Compound	Space group	Case	Theory	Remark	Result
Ge₄Ni₅Pd₃	Pm, no. 6	zinc on the palladium site (Zn_Pd) (site 1 of 3), 1 in 6	DFT (r2SCAN)	-	N(E) within ~0.4 eV of EF 0.445 states/eV per atom
AgCuPS4	I-4	Ge substituting for P, 1 in 5	HISS	-	N(E) within ~0.4 eV of EF 0.487 states/eV per atom
BaO₁₁Ti₅	P2₁/c, no. 14	neutral missing titanium atom (V_Ti) (site 3 of 5), 68-atom cell	hybrid DFT (HSE06)	doubtful: the cell isn't fully relaxed	computed largest Eg near the Fermi energy 2.261 eV; computed HOMO-LUMO gap 2.261 eV; M_tot per cell 2 μB; max. atomic spin moment ms 0.857 μB
MoNb₂S₈Zr	Pmm2, no. 25	-	rVV10	doubtful: two programs disagree under rVV10	N(E) within ~0.4 eV of EF 0.515 states/eV per atom
Br₃Ca₃Sb	Pm3̄m, no. 221	-	SevenNet-0 (machine-learned potential)	-	ΔHf -1.8 eV atom⁻¹
AlInScY(110) surface	F4̄3m, no. 216	10.0 Å film	DFT (r2SCAN)	-	E_surf 1.0 J/m²
gupeiite (Fe₃Si)	-	manganese on the iron site (Mn_Fe) (next to 4 Fe and 4 Si), 16.7% Mn	DFT (PBEsol)	-	lattice parameter a 5.523 Å; average bond length at the dopant site (8 nearest neighbors) 2.397 Å; ΔV_atom/V_atom -0.307 %
Ga2Al2S2TeSe3	P1	-	DFT (PBEsol)	-	longitudinal sound speed in the polycrystalline material 3.730 km/s; shear sound speed (polycrystalline) 2.199 km/s; Debye temperature derived from elastic moduli 248.8 K
γ′-Co₃Ta	-	bismuth on the tantalum site (Bi_Ta), 1 in 8	DFT (r2SCAN)	-	lattice parameter a 3.618 Å; average bond length at the dopant site (12 nearest neighbors) 2.612 Å; ΔV_atom/V_atom 1.453 %
ZrSnS4	C2/m	sheet, 2 layers	HSE06+D3(BJ)	-	computed energy gap 2.1 eV
GeRuSi(001) surface	P4/nmm, no. 129	10.7 Å film	hybrid DFT (HSE06)	doubtful: it includes the strain energy of another functional's geometry	E_surf 1.2 J/m²
AsGeRu₂Sr(100) surface	I4mm, no. 107	8.5 Å film	r²SCAN+rVV10	-	computed energy gap 0.0 eV
AuGaZr	P3m1, no. 156	neutral missing gallium atom (V_Ga), 54-atom cell	DFT (r2SCAN)	-	mean radial shift ⟨Δr⟩ of the defect's first neighbours (negative if inward) -0.073 Å; maximum change in position of a host atom 0.160 Å
AgO₆V₂(100) surface	P1̄, no. 2	6.9 Å film	SevenNet-0 (machine-learned potential)	-	E_surf 0.3 J/m²
CaInLaZn	-	slab model of the (110) surface, about 8 Å thick, with Ba for the outermost Ca	DFT (PBEsol)	-	work function 2.7 eV
La6PtSe5	C2/m	(010) surface, 19.1 Å film	DFT (PBEsol)	-	work function 2.7 eV
BeSeTe₃Zn₃	Cm, no. 8	-	HISS	-	computed energy gap 2.3 eV
Ca₂Cu₂Sn(010) surface	C2/c, no. 15	8.4 Å film	DFT (r2SCAN)	-	N(E) within ~0.4 eV of EF 0.401 states/eV per atom
HfMnO₄	P2/c, no. 13	neutral missing manganese atom (V_Mn), 24-atom cell, from the pure elements	DFT (r2SCAN)	not the ground state; doubtful	ΔEf 10.9 eV
Ca₃Cu₂Sb₄Zn₂	P3̄m1, no. 164	-	HSEsol	doubtful: the average over energy may be far from the value at the Fermi level itself, and can even change the other way	N(E) within ~0.4 eV of EF 0.027 states/eV per atom
Si₈Ti₃W	C222, no. 21	neutral missing silicon atom (V_Si) (next to 5 Si, 3 Ti and 2 W), 24-atom cell	DFT (PBEsol)	-	N(E) within ~0.4 eV of EF 0.417 states/eV per atom
Cd₄S₅Te₂Zn₃	R3m, no. 160	neutral missing sulfur atom (V_S) (site 3 of 5), 42-atom cell, from the pure elements	r²SCAN+D4	-	ΔEf 3.2 eV
Cs₂H₆Si	Fm3̄m, no. 225	gallium on the silicon site (Ga_Si), 1 in 8	DFT (LDA)	-	computed largest Eg near the Fermi energy 1.493 eV; computed HOMO-LUMO gap 0.000 eV
Ge₅Si₇	Pmm2, no. 25	-	hybrid DFT (HSE06)	-	computed largest Eg near the Fermi energy 0.976 eV; computed HOMO-LUMO gap 0.976 eV
NiO₄S	Cmcm, no. 63	neutral nickel-on-sulfur antisite defect (Ni_S), 36-atom cell, from the pure elements	r²SCAN+rVV10	not the ground state; doubtful: it includes the strain energy of another functional's geometry	ΔEf 6.3 eV
Au₃Cu₂Pd₃(100) surface	Immm, no. 71	9.8 Å film	DFT (r2SCAN)	-	work function 5.1 eV
Ta6PdRhPt4	I4/mmm	-	DFT (r2SCAN)	-	ΔHf -0.6 eV atom⁻¹
C₂CrMo₃N₂(112̄0) surface	P3m1, no. 156	4.2 Å film	DFT (r2SCAN)	-	⟨dNN⟩ 1.989 Å; separation of the film's two opposite outermost atomic planes 2.815 Å; smallest interatomic separation 1.827 Å
GaTiZn	-	slab model of the (112̄0) surface, about 8 Å thick, with Pb for the outermost Ga	hybrid DFT (HSE06)	-	computed energy gap 0.0 eV
FeNi₃Pt₃(112̄0) surface	R3m, no. 160	4.0 Å film	DFT (r2SCAN)	-	⟨dNN⟩ 2.428 Å; separation of the film's two opposite outermost atomic planes 2.613 Å; smallest interatomic separation 2.242 Å
Zr2HfPdSi4	Pm	-	DFT (PBEsol)	-	N(E) within ~0.4 eV of EF 0.524 states/eV per atom
Al₄InN₈Sc₃	Pm, no. 6	-	DFT (PBEsol)	-	computed largest Eg near the Fermi energy 2.743 eV; computed HOMO-LUMO gap 2.743 eV